Compound & Case & Functional & Remark & Result \\
\hline
a shorted capacitor of wurtzite Al0.86B0.14N (0001) between V-ended VN(111) electrodes & 8 cation planes thick, ordered alloy with zigzag chains of the rarer cation, rock-salt VN strained to fit the film, single domain & PBEsol on r2SCAN+rVV10 geometries & not checked against measurements; an interface reacted; sensitive to spin & out-of-plane electric field in the film (negative if it opposes the polarization) 1.2 MV/cm \\
(0001)-oriented wurtzite-type Al0.86Sc0.14N between Co(0001) electrodes at zero bias & thickness: 8 cation planes, alloy ordering: zigzag chains of the minority cation, electrodes: hcp Co strained to the film, model: abrupt, single-domain & PBEsol on r2SCAN+rVV10 geometries & not checked against measurements; an electrode reconstructed & out-of-plane electric field in the film (negative if it opposes the polarization) 1.2 MV/cm \\
tetragonal PbTiO3(001) thin film (space group P4mm) with copper (001) top and bottom electrodes shorted together & 16 cation planes, lower termination TiO2, upper termination PbO, face-centered cubic Cu epitaxially strained to the film, no intermixing, single domain, P away from the lower interface & PBEsol on r2SCAN+rVV10 geometries & not checked against measurements; the electrode is strained by up to 8.7%; a band edge is near the Fermi level in r2SCAN+rVV10, so carriers may spill into the film & out-of-plane electric field in the film (negative if it opposes the polarization) -2.2 MV/cm \\
shorted capacitor of tetragonal (P42/nmc) HfO2 (100) between RuAl(110) electrodes & 8 cation planes thick, clamped to the polar phase's lattice, pseudocubic indices, fourfold axis in the plane along the polar phase's long axis, CsCl-type RuAl strained to fit the film, abrupt single-domain model & LDA on r2SCAN+rVV10 geometries & not checked against measurements; the film's middle turned polar & out-of-plane electric field in the film (magnitude) 0.9 MV/cm \\
a shorted capacitor of polar (Pca21) ZrO2 (001) between Ti-ended TiC(111) electrodes & 8 cation planes thick, rock-salt TiC strained to fit the film, abrupt single-domain model, polarization counted from cubic fluorite & PBEsol on r2SCAN+rVV10 geometries & not checked against measurements; the film became distorted at an interface & out-of-plane electric field in the film (negative if it opposes the polarization) -0.6 MV/cm \\
wurtzite Al0.67Sc0.33N(0001) film sandwiched between two Mo(110) electrodes under short-circuit boundary conditions & 8 cation planes thick, ordered alloy with zigzag chains of the rarer cation, bcc Mo strained to fit the film, abrupt single-domain model, with Al in place of all the outermost cations at its top interface, polarized toward the top interface & RPBE on r2SCAN+rVV10 geometries & not checked against measurements & out-of-plane electric field in the film (negative if it opposes the polarization) 2.3 MV/cm \\
zero-bias MIM junction of FE Hf0.5Zr0.5O2(001) (Pca2_1) with W(110) on both sides & 8-cation-layer monodomain film, cation-ordered, sharp interfaces, bcc W electrodes strained to the film lattice, 1/2 excess O per terminal cation at the top interface, P referenced to cubic fluorite and directed away from the top electrode & TASK on r2SCAN+rVV10 geometries & not checked against measurements & out-of-plane electric field in the film (negative if it opposes the polarization) 2.2 MV/cm \\
short-circuited RuAl/BaTiO3/RuAl (001) heterostructure with Ru-terminated RuAl and with BaTiO3 in the tetragonal P4mm phase & 17 cation planes with TiO2 outermost, RuAl (structure type CsCl) strained to the film's in-plane cell, sharp-interface monodomain model & PBEsol in Quantum ESPRESSO on r2SCAN+rVV10 geometries & not checked against measurements; the electrode is strained by up to 5.9%; carriers spilled into the film in r2SCAN+rVV10, so barriers and fields reflect a pinned band edge, not the interface & out-of-plane electric field in the film (negative if it opposes the polarization) -1.9 MV/cm \\
zero-bias MIM junction of FE HfO2(001) (Pca2_1) with W(110) on both sides & 8 cation planes thick, bcc W strained to fit the film, abrupt single-domain model, polarization counted from cubic fluorite, with 1/2 O added for each outermost cation at its top interface, polarized toward the top interface & PBEsol on r2SCAN+rVV10 geometries & not checked against measurements & out-of-plane electric field in the film (negative if it opposes the polarization) 1.7 MV/cm \\
(001)-oriented polar orthorhombic Hf0.5Zr0.5O2 (space group Pca2_1) between short-circuited nitrogen-terminated TiN(111) electrodes & 8 cation planes thick, ordered alloy, rock-salt TiN strained to fit the film, abrupt single-domain model, polarization counted from cubic fluorite, with 1 O removed for each outermost cation at its top interface, polarized toward the top interface & LDA on r2SCAN+rVV10 geometries & not checked against measurements; an electrode reconstructed & out-of-plane electric field in the film (negative if it opposes the polarization) -4.3 MV/cm \\
zero-bias MIM junction of FE Hf0.5Zr0.5O2(001) (Pca2_1) with Mo(110) on both sides & 8 cation planes thick, ordered alloy, bcc Mo strained to fit the film, abrupt single-domain model, polarization counted from cubic fluorite, with Mg in place of all the outermost cations and 1 O removed for each outermost cation at its top interface, polarized away from the top interface & PBEsol on r2SCAN+rVV10 geometries & not checked against measurements; the film became distorted at an interface & out-of-plane electric field in the film (negative if it opposes the polarization) -6.2 MV/cm \\
(001)-oriented polar orthorhombic Hf0.5Zr0.5O2 (space group Pca2_1) between short-circuited oxygen-terminated IrO2(100) electrodes & 8 cation planes thick, ordered alloy, rutile IrO2 strained to fit the film, abrupt single-domain model, polarization counted from cubic fluorite, with 1/2 O removed and 1/2 F added for each outermost cation at its top interface, polarized away from the top interface & r2SCAN+rVV10 & not checked against measurements & out-of-plane electric field in the film (negative if it opposes the polarization) -7.1 MV/cm \\
(001)-oriented polar orthorhombic HfO2 (space group Pca2_1) between short-circuited nitrogen-terminated VN(111) electrodes & 8 cation layers, rock-salt VN strained to match the film, abrupt interfaces, single domain, polarization referenced to cubic fluorite & r2SCAN+rVV10 & not checked against measurements; an electrode reconstructed & out-of-plane electric field in the film (negative if it opposes the polarization) 11.9 MV/cm \\
zero-bias MIM junction of FE ZrO2(001) (Pca2_1) with Mo(110) on both sides & 8 cation planes thick, bcc Mo strained to fit the film, abrupt single-domain model, polarization counted from cubic fluorite, with 1 O added for each outermost cation at its top interface, polarized away from the top interface & TASK on r2SCAN+rVV10 geometries & not checked against measurements & out-of-plane electric field in the film (negative if it opposes the polarization) -2.3 MV/cm \\
(0001)-oriented wurtzite-type AlN between Ru(0001) electrodes at zero bias & 8 cation planes thick, hcp Ru strained to fit the film, abrupt single-domain model, with 1/3 N added for each outermost cation at its top interface, polarized away from the top interface & LDA on r2SCAN+rVV10 geometries & not checked against measurements & out-of-plane electric field in the film (negative if it opposes the polarization) 3.7 MV/cm \\
short-circuited TiN(111)/Al0.67Sc0.33N(0001)/TiN(111) capacitor with a wurtzite film and Ti-terminated electrodes & 8 cation planes thick, ordered alloy with zigzag chains of the rarer cation, rock-salt TiN strained to fit the film, single domain, with Ga in place of all the outermost cations at its top interface, polarized away from the top interface & LDA on r2SCAN+rVV10 geometries & not checked against measurements; the electrode is strained by up to 5.6%; an interface reacted; carriers spilled into the film in r2SCAN+rVV10, so barriers and fields reflect a pinned band edge, not the interface & out-of-plane electric field in the film (negative if it opposes the polarization) 13.3 MV/cm \\
zero-bias MIM junction of FE HfO2(111) (Pca2_1) with Ru(0001) on both sides & 6 cation planes thick, hcp Ru strained to fit the film, abrupt single-domain model, polarization counted from cubic fluorite, with 1/2 O added for each outermost cation at its top interface, polarized toward the top interface & r2SCAN+rVV10 & not checked against measurements & out-of-plane electric field in the film (negative if it opposes the polarization) 3.9 MV/cm \\